Computed values

| Crystal | Space group | Method | Result |
|---|---|---|---|
| C2H12Cl6N6Sn | C2/c, #15 | HSE06 | calculated Eg^dir 4.18 eV; calculated band gap with SOC 4.13 eV; calculated smallest direct gap including spin–orbit coupling (SOC) 4.18 eV |
| (H3O)Br·3H2O | P2_1, #4 | r²SCAN+rVV10 | NN O–H separation 0.98 Å; NN H–Br separation 2.18 Å |